Calculated properties

With binary-encounter-Bethe (BEB) theory on G0W0 levels//ωB97X-D3(BJ), we obtain for gaseous Al(SiMe3)Cl2 (name: dichloro(trimethylsilyl)aluminium) (remark: not checked against measurements) an electron impact energy at maximum σ_ion of 66 eV.
With r²SCAN, we obtain for an O atom (neighbours Ga at 1.93 Å (which has 3 O), Zn at 2.02 Å (4 O), Zn at 2.02 Å (4 O), Zn at 2.04 Å (4 O); 2.87 Å from the defect) at an O vacancy holding one H (charge 0; as H on metal; the missing O was bonded to 2 Ga and 1 Zn; nearest metals Zn at 1.7 Å, Ga at 2.1 Å, Ga at 2.1 Å, Ga at 3.4 Å and Zn at 3.4 Å) in amorphous ternary oxide containing gallium and zinc in a mole ratio of 1 to 2 (remark: not checked against measurements; a learned potential made the glass; it may ionize in a larger cell; this form is never the stable one in HSE06) an A_iso(¹⁷O) of -82.0 MHz, a ¹⁷O HFC tensor principal value of least magnitude of -70.0 MHz, an intermediate-magnitude principal value of the ¹⁷O hyperfine tensor of -70.0 MHz and a ¹⁷O HFC tensor principal value of greatest magnitude of -104 MHz.
With r2SCAN molecular dynamics, we obtain for one impact of a neutral 25 eV Ar atom on α-quartz SiO₂(0001) (9.7 geminal silanols per nm²) with 6.3 OH per nm² replaced by F (incident along the normal, aimed at a point 0.1 Å from the highest Si atom, on a line that passes 1.10 Å from F 0.1 Å above the top and 1.50 Å from O 0.4 Å below the top, slab at 0 K, depths below the host's highest atom, negative above it) (remark: one trajectory, not a mean) a depth coordinate of the projectile at time 81.1 fs of -0.77 angstrom, a depth coordinate of the projectile at time 108.1 fs of -1.28 angstrom, a depth coordinate of the projectile at time 135 fs of -1.83 angstrom, a depth coordinate of the projectile at time 160.3 fs of -2.36 angstrom and a depth coordinate of the projectile at time 186.3 fs of -2.90 angstrom.
With r²SCAN, we obtain for an In atom (bonded to 5 O; 3.12 Å from the defect) at interstitial H (charge -1; as H on metal; nearest metals In at 1.8 Å, In at 2.3 Å, In at 2.5 Å, In at 3.1 Å and In at 3.1 Å) in amorphous ternary oxide containing indium and zinc in a mole ratio of 5 to 1 (remark: such values missed their lab check, which had only other elements; a learned potential made the glass; usually not the lowest form at this charge; includes a lasting rearrangement of the glass) a quadrupole coupling constant C_Q of ¹¹⁵In of 164 MHz and an asymmetry parameter η of the electric field gradient tensor of 0.34.
With PBEsol on HSE06 geometries, we obtain for a Mg dopant on an Al site next to a H interstitial defect in theta-aluminium oxide (charge -1, spin 1/2, on the Al site with 6 O at a mean 1.93 Å, about C1 symmetry, nucleus: Mg with 6 O at 1.97 to 2.12 Å, part of the defect, 2.52 Å from the atom with the most spin) (remark: this charge is never the stable one) a ²⁵Mg quadrupolar coupling constant CQ of 5.19 MHz and a ∫(ρ↑ − ρ↓) dV over the atom's Voronoi cell of -0.001 electrons.
Calculations on a Ge dopant on an Y site in cubic yttrium(III) oxide (Ia3̄) (yttrium site having 6 oxygen neighbours, mean distance 2.28 Å, excess of spin-up over spin-down worth 0 μB at charge +1 and 1 μB at charge 0) with r²SCAN (remark: one charge is never the lowest (negative U); the carrier changes its orbital on the way; one vibration describes it poorly; from an extrapolated curve; such barriers missed their lab check, and real ones can be far lower) yield a classical activation energy for electron capture at charge +1, from the CC diagram of 0.05 eV and a Marcus barrier height for electron trapping at the defect with charge +1 of 0.06 eV.
With HSE06, we obtain for Se on Si's site next to Te on Si's site in diamond cubic Si (Fd-3m) (net spin 1 μB at charge +1 and 0 μB at charge 0) (remark: depends on the cell's size; such barriers missed their lab check, and real ones can be far lower) a Marcus barrier height for electron trapping at the defect with charge +1 of 0.11 eV.
With LAK on r2SCAN geometries, we obtain for an O atom (bonded to 2 Ga and 1 Zn; 2.89 Å from the defect) at interstitial H (charge -1; as H on metal; nearest metals Ga at 1.5 Å, Ga at 2.7 Å, Ga at 2.8 Å, Ga at 3.2 Å and Zn at 3.4 Å) in amorphous ternary oxide containing gallium and zinc in a mole ratio of 5 to 1 (remark: such values missed their lab check; a learned potential made the glass; usually not the lowest form at this charge) a nuclear quadrupole coupling constant C_Q of ¹⁷O of 5.20 MHz.
Calculations on gaseous Cu(NEt2) (name: (diethylamido)copper) with binary-encounter-Bethe (BEB) theory on G0W0 levels//ωB97X-D3(BJ) (remark: not checked against measurements) yield a peak total electron-impact ionisation cross-section of 19.2 Å² and an electron impact energy at maximum σ_ion of 80 eV.
Calculations on the reactant complex of the gas-phase ligand exchange TaH3Cp2 + AlCl3 → TaH2Cp2Cl + AlHCl2 (multiplicity: singlet) with ωB97X-D3(BJ) yield a S − S(separated reactants) at 298 K and 1 bar of -172.3 J/(mol K), a Ta–Al bond length (additional bond between the reactants) of 3.27 angstrom, a Ta–Al Mayer BO (additional inter-reactant bond) of 0.26 and a Σq_Hirshfeld (atoms of reactant 1) of 0.36 e.
With r2SCAN+rVV10, we obtain for a Ga dangling bond back-bonded to three As atoms near the HfO₂/GaAs(110) interface (1.0 Å into the GaAs from interface 2, the lower (110) face of GaAs against HfO2, total charge 0, reaction: Ga• + H2O → Ga-OH + H) (remark: one path at one site in one model; the released atom ends up bonded, not free; the reactants have a lower arrangement; not checked against measurements) an activation barrier in the forward direction of 0.41 eV and a ΔE = E_final − E_initial of -0.44 eV.
With PBEsol on HSE06 geometries, we obtain for Rh on Zr's site in monoclinic ZrO2 (P21/c) (charge +1, spin 1, about C1 symmetry, nucleus: Rh with 6 O at 1.82 to 2.14 Å, part of the defect and with the most spin) (remark: transition-metal guests' couplings missed their lab check; the orbital term is left out, and may be large) a ¹⁰³Rh isotropic hyperfine coupling constant A_iso of 23.6 MHz and an anisotropic ¹⁰³Rh hyperfine constant b (A∥ = a + 2b) of -9.46 MHz.
With HSE06-D3(BJ)//r2SCAN+rVV10, we obtain for the reaction SiH2Cl* → SiH2* + Cl* (decomposition of an adsorbed fragment; the group's Cl moves to a surface Si atom that is three or more bonds from its site, and its Si atom bonds to a surface Si atom that is two bonds from its site) at the two atoms of one dimer (Si-SiH2Cl and Si-Cl) on otherwise clean Si(001)-(2×1) with one subsurface P atom directly below the reaction site (2.36 nm² simulation cell) (remark: not checked against measurements; the reference surface relaxed to a lower form) an energy change of the reaction of -0.89 eV.
Calculations on the ligand transfer O* + BBr3 → O-BBr2* + Br*, which hands Br to a top Hf atom (originally bonded to 6 O) on bare monoclinic HfO2(-111) (1.31 nm² cell) with RPBE//r2SCAN+rVV10 (remark: not checked against measurements; a higher saddle may lie on the way; the saddle covers only a later part of the step) yield a saddle-point energy relative to the separated reactants of -1.23 eV.
Calculations on a Zn atom (bonded to 4 O at 1.93 to 2.00 Å) in amorphous ternary oxide containing indium and zinc in a mole ratio of 1 to 1 (quenched structure 6, no defects) with HSE06 on r2SCAN geometries (remark: such values missed their lab check; a learned potential made the glass) yield a ⁶⁷Zn quadrupole coupling C_Q (eQV_zz/h) of 21.1 MHz.
Calculations on a neutral Se atom on Ge's site in 2×1-reconstructed clean Ge(001) (1.28 nm² simulation cell) with r2SCAN+rVV10 yield a mean Se–host bond distance at a ninth-layer site of 2.61 angstrom.
Calculations on the reaction Ni(CH2CHCH2)2(g) + 3 Al(CH3)3(g) → NiAl(s) + 2 Al(CH2CHCH2)(CH3)2(g) + 5/4 C2H4(g) + 5/2 CH4(g) with ωB97M(2) with measured sublimation enthalpies and rev-vdW-DF2's formation energy of the solid (remark: the same calculation in ωB97M-V missed its lab check) yield an enthalpy of reaction at 298 K of -1.08 eV.
With HSE06, we obtain for molecular O₂ trapped interstitially in an amorphous In/Ga/Zn oxide, In:Ga:Zn = 2:1:2 (remark: a learned potential made the glass; not checked against measurements; it may sooner change its charge at most sites; a lower hop is often missed; one hop doesn't show how mobile it is; the sites that gave a value needn't be typical) a standard deviation σ over sites neighbouring voids of the smallest energy barrier for O₂ to reach another site in one jump in the 0 charge state of 0.67 eV.
With r²SCAN, we obtain for the 16 non-hydroxyl O atoms (those within 4 Å of the defect) at an O vacancy holding two H (charge +2; as one H on metal and a hydroxyl; the missing O was bonded to 4 Zn; nearest metals Zn at 1.9 Å, Zn at 1.9 Å, Zn at 2.1 Å, Zn at 3.2 Å and Zn at 3.4 Å) in amorphous ternary oxide containing indium and zinc in a mole ratio of 1 to 3 (remark: not checked against measurements; a learned potential made the glass; without the cell's charged background, about 0.2 eV higher per unit of positive charge) a mean O 1s ΔBE (initial state, same atoms, defective minus defect-free) of 0.17 eV.
Calculations on interstitial nitrogen near the interface between amorphous Al₂O₃ and the underlying amorphous InGa₃Zn₂O₈ (0.7 Å into the amorphous InGa3Zn2O8 from interface 2, bonded to 1 In + 2 O at charge +3, bonded to 1 Ga + 1 O + 2 Zn at charge -1, Fermi level at the VBM of amorphous InGa3Zn2O8, against N2 molecules) with HISS (remark: one site in one model; not checked against measurements) yield a formation energy (q = 0) of 3.00 eV and a formation energy (q = -1) of 6.85 eV.
Calculations on the reaction SiH(NMe2)3 → SiH(NMe2)2* + NMe2* (dissociative adsorption) on InGaZnO₄ (amorphous, bare surface) (computational cell spanning 1.16 nm^2) with HSE06-D3(BJ)//r2SCAN+rVV10 (remark: not checked against measurements; includes a rearrangement of the surface; one patch of a glass that a learned potential made) yield a binding energy of the reactant to the surface (negative if bound) of -2.81 eV.
Calculations on a free-standing wurtzite (P6_3mc) ZnO(0001) slab with 7 cation layers (2×2 lateral cell, 2 adsorbed OH⁻ on the positive polar face and 2 H⁺ on the negative one, 1 Mg on Zn sites per 36 Å² in the first cation layer of the negative face) with r2SCAN on r2SCAN+rVV10 geometries (remark: not checked against measurements; sensitive to the arrangement of H) yield a doping-induced change in the vacuum level difference (positive polar surface minus negative polar surface) of 0.09 eV.
With LAK on r2SCAN geometries, we obtain for an O atom (bonded to 1 In and 2 Ga; 3.36 Å from the defect) at an O vacancy holding one H (charge -1; as H on metal; the missing O was bonded to 1 In and 2 Ga; nearest metals Ga at 1.6 Å, In at 1.7 Å, Ga at 2.1 Å, Ga at 3.2 Å and Ga at 3.8 Å) in amorphous ternary oxide containing indium and gallium in a mole ratio of 1 to 2 (remark: such values missed their lab check; a learned potential made the glass; metals trap two of the electrons, and in HSE06 such forms are almost never as stable as charge +1) a nuclear quadrupole coupling constant C_Q of ¹⁷O of 4.44 MHz.
Calculations on an In atom (bonded to 5 O; to 6 O without the defect; 3.96 Å from the defect) at an O vacancy holding one H (charge -1; as H on metal; the missing O was bonded to 2 In and 1 Ga; nearest metals In at 1.6 Å, Ga at 1.8 Å, In at 2.2 Å, In at 3.5 Å and In at 3.5 Å) in amorphous ternary oxide containing indium and gallium in a mole ratio of 2 to 1 with LAK on r2SCAN geometries (remark: such values missed their lab check, which had only other elements; a learned potential made the glass; it may ionize in a larger cell; metals trap two of the electrons, and in HSE06 such forms are almost never as stable as charge +1) yield a quadrupole coupling constant C_Q of ¹¹⁵In of 271 MHz.